Computed values

MgSe2Zn in Pmn2_1, (100) slab, 4.1 Å thick; PBEsol; surface energy per unit area 0.38 J/m²